Within r2SCAN meta-GGA, monoclinic C2Nb3Si2V (Pm) is found to have a mean distance from the Nb site to its 3 nearest neighbours of 2.187 Å.